DFT results

Task: estimate the r²SCAN, by a search for non-collinear orders result for Co3BaN2 (space group P-3m1).
Answer: total magnetic moment allowing for noncollinear order 0.00 μB per formula unit

Task: estimate the r²SCAN, by a search for non-collinear orders result for MnYB2 (space group Pnma).
Answer: total magnetic moment allowing for noncollinear order 0.00 μB per formula unit

Task: estimate the r²SCAN, by a search for non-collinear orders result for antiperovskite NiMn3N.
Answer: total magnetic moment allowing for noncollinear order 0.00 μB per formula unit

Q: What does r²SCAN, by a search for non-collinear orders give for Ta2Ru2LaBa3O12 (space group Pn-3m)?
A: The total magnetic moment allowing for noncollinear order is 1.00 μB per formula unit.

Task: estimate the r²SCAN, by a search for non-collinear orders result for MnFe5Ir2 (space group P4/mmm).
Answer: total magnetic moment allowing for noncollinear order 10.99 μB per formula unit